Simulation summary

## TMS-functionalized α-cristobalite SiO2(101) with 2.4 O-TMS and 2.4 OH per nm², C atom (in a molecule with no bond to the surface; bonded to 3 H and C; one of 3 alike) of intact adsorbed (3-aminopropyl)triethoxysilane, θ = 0.61 nm⁻²
r2SCAN on r2SCAN+rVV10 geometries results
remark: one of several forms of this termination
ground-state QTAIM charge of C: 0.03 e
final-state Bader charge of C, including the core-hole charge: -1.10 e
Bader electrons gained by the adsorbate upon core-hole creation (overestimates the charge transfer): 0.04
full span of initial-state C 1s XPS shifts within the set of like atoms (highest − lowest): 0.41 eV

## β-Si3N4(0001) with 6.0 NH2 and 6.0 NH per nm², C atom (in a molecule with no bond to the surface; bonded to 2 H and 2 C; one of 2 alike) of intact adsorbed Ru(EtCp)2, coverage 0.67 per nm²
r2SCAN on r2SCAN+rVV10 geometries results
ground-state QTAIM charge of C: 0.11 e
final-state Bader charge of C, including the core-hole charge: -1.06 e
Bader electrons gained by the adsorbate upon core-hole creation (overestimates the charge transfer): 0.06
full span of initial-state C 1s XPS shifts within the set of like atoms (highest − lowest): 0.09 eV